We ran r2SCAN+U on a randomly substituted solid solution of Ni2Si0.875Ge0.125O4 [Fd-3m, No. 227] and found that its mean separation between nearest-neighbor silicon and oxygen atoms is 1.66 Å and its mean separation between nearest-neighbor germanium and oxygen atoms is 1.77 Å.
When a randomly substituted solid solution of CaSrN [R-3m, No. 166] is calculated with r2SCAN+rVV10, the mean separation between nearest-neighbor calcium and nitrogen atoms is 2.43 Å and the mean separation between nearest-neighbor strontium and nitrogen atoms is 2.58 Å.
We ran r2SCAN+rVV10 on a random alloy of Mg0.5Zn0.5Se [P63mc] and found that its mean separation between nearest-neighbor magnesium and selenium atoms is 2.55 Å and its mean separation between nearest-neighbor zinc and selenium atoms is 2.46 Å.
We ran r2SCAN meta-GGA on a randomly substituted solid solution of Ge1−xSnx (x = 0.111) [Fd-3m, No. 227] and found that its average Ge–Ge nearest-neighbor distance is 2.47 Å, its mean separation between nearest-neighbor germanium and tin atoms is 2.61 Å and its average Sn–Sn nearest-neighbor distance is 2.75 Å.
When a random alloy of MnAl0.5Mg0.5Ge [P4/nmm] is calculated with r2SCAN meta-GGA, the mean separation between nearest-neighbor manganese and aluminum atoms is 2.77 Å, the mean separation between nearest-neighbor manganese and magnesium atoms is 2.91 Å, the mean separation between nearest-neighbor aluminum and germanium atoms is 2.79 Å and the mean separation between nearest-neighbor magnesium and germanium atoms is 2.82 Å.
We ran r2SCAN meta-GGA on a random alloy of Si0.5Ge1.5ON2 [Cmc21] and found that its mean separation between nearest-neighbor silicon and oxygen atoms is 1.63 Å, its mean separation between nearest-neighbor silicon and nitrogen atoms is 1.74 Å, its mean separation between nearest-neighbor germanium and oxygen atoms is 1.76 Å and its mean separation between nearest-neighbor germanium and nitrogen atoms is 1.82 Å.
We ran r2SCAN meta-GGA on a randomly substituted solid solution of CoxGa1−xPt3 (x = 0.5) [Pm-3m, No. 221] and found that its mean separation between nearest-neighbor cobalt and platinum atoms is 2.74 Å and its mean separation between nearest-neighbor gallium and platinum atoms is 2.76 Å.
We ran r2SCAN meta-GGA on a randomly substituted solid solution of CuxAg1−xGaS2 (x = 0.25) [I-42d, No. 122] and found that its mean separation between nearest-neighbor copper and sulfur atoms is 2.34 Å and its mean separation between nearest-neighbor silver and sulfur atoms is 2.54 Å.
When a random alloy of Mg0.625Zn0.375SiP2 [I-42d] is calculated with r2SCAN meta-GGA, the mean separation between nearest-neighbor magnesium and phosphorus atoms is 2.51 Å and the mean separation between nearest-neighbor zinc and phosphorus atoms is 2.40 Å.
When a randomly substituted solid solution of SrZrxHf1−xO3 (x = 0.875) [Pnma, No. 62] is calculated with r2SCAN meta-GGA, the mean separation between nearest-neighbor zirconium and oxygen atoms is 2.10 Å and the mean separation between nearest-neighbor hafnium and oxygen atoms is 2.09 Å.
When a random alloy of Ga0.75Mo0.25N [P63mc] is calculated with r2SCAN meta-GGA, the mean separation between nearest-neighbor gallium and nitrogen atoms is 1.96 Å and the mean separation between nearest-neighbor molybdenum and nitrogen atoms is 2.09 Å.
When a random alloy of LaTi0.375Y0.625O3 [Pnma] is calculated with r2SCAN+U, the mean separation between nearest-neighbor titanium and oxygen atoms is 2.10 Å and the mean separation between nearest-neighbor yttrium and oxygen atoms is 2.24 Å.